DFT results

4H-silicon carbide, vanadium atom occupying a Si lattice site next to a Ge atom occupying a Si lattice site, 4H polytype, charge 0, spin 1/2, on the hexagonal site of Si and the quasi-cubic site of Si, about Cs symmetry, nucleus: Ge with 4 C at 1.95 to 1.97 Å, part of the defect, 3.14 Å from the atom with the most spin by DD-PBE0 on HSE06 geometries (remark: the isotropic part lacks core polarization) -> isotropic ⁷³Ge hyperfine coupling a -0.49 MHz, axial ⁷³Ge hyperfine coupling b (A∥ = a + 2b) 0.17 MHz
α-cristobalite SiO2(101) with 4.9 single silanols per nm², Zn atom (in CH3O3Zn; bonded to 2 O, and to 2 O of the surface) of the adsorbed product of the step O-ZnMe* + O3 → O-Zn(OOOMe)* (earlier: ZnMe2 binds at O-H and loses Me as CH4), coverage 0.61 per nm² by HSE06 ΔSCF on r2SCAN+rVV10 geometries (remark: not checked against measurements; the product may have lower forms) -> core-level Zn 2p3/2 binding-energy shift (relative to Zn bonded to 2 C in gaseous ZnMe2) -0.32 eV
a bilayer of HfSSe (S-Hf-Se from the bottom) on SnS2 in AbC AbC stacking, sites lettered from the bottom, anions in capitals, strained to a common lattice by rev-vdW-DF2 (remark: not checked against measurements) -> valence band maximum relative to the vacuum above -5.926 eV, conduction band minimum relative to the vacuum above -5.450 eV
tetragonal (P42/nmc) ZrO2 with Ga on 9.38% of the cation sites and V on 9.38% of the cation sites, stress-free, one quasi-random Zr26Ga3V3O64 cell by DFT-r2SCAN (remark: the same calculation in r2SCAN+rVV10 missed its lab check; the polar phase is strongly distorted; the tetragonal cell is distorted, and is tetragonal only on average) -> energy relative to the polar Pca21 phase -45.1 meV per formula unit